Computed values

| Formula | Space group | System | Functional | Remark | Result |
|---|---|---|---|---|---|
| ordered Ba0.5Sr0.5F | R-3m, no. 166 | - | PBEsol | without LO-TO splitting | highest Γ-point phonon frequency 283 cm⁻¹ |
| BaTeI | Immm, no. 71 | - | rVV10 | doubtful | reciprocal of the direction-averaged inverse hole effective mass 1.242 m_0 |
| Mg2HgZn5S8 | P3m1 | - | SG4 | - | reciprocal of the direction-averaged inverse hole effective mass 0.532 m_0 |
| Al2In2PSbAs2 | Pm, no. 6 | - | PBEsol | - | ΔH_f -0.24 eV atom⁻¹ |
| NdHI2 | P63/mmc, no. 194 | sheared by +2.25% between the [11-20] and [0001] axes | r²SCANh | - | magnetic moment 0.75 μ_B/atom |
| Al2MoTi | Imm2, no. 44 | - | PBEsol | - | bulk elastic modulus 147 GPa |
| ZnNiRuTi | Pmmm, no. 47 | - | LDA | - | mean atomic volume 12.4 Å³ per atom |
| AlGaIn2Sb3As | P1, no. 1 | - | PBEsol+D3 | doubtful: the gap is so narrow that the bands may be crossed or inverted | calculated minimum direct energy gap 0.038 eV |
| AgVZr | P4/nmm, no. 129 | P = 2.5 GPa | HSEsol | - | near-Fermi-level density of states (DOS, window half-width ≈ 0.2 eV) 0.611 states/eV per atom |
| Be3Zn3S4Te2 | P3m1 | - | r²SCAN | - | ΔH_f -0.82 eV atom⁻¹ |
| ZnPtHf4 | Cmmm, no. 65 | - | MACE-MPA-0 (machine-learned potential) | - | bulk elastic modulus 135 GPa |
| Ni6HfSb | P4/mmm, no. 123 | - | TM | - | ΔH_f -0.38 eV atom⁻¹ |